First-principles data

Task: estimate the MS2 result for substitutional nickel on the lithium site (Ni_Li) in a sheet of LiH2N (doped with 25% nickel).
Answer: ionization energy 3.98 eV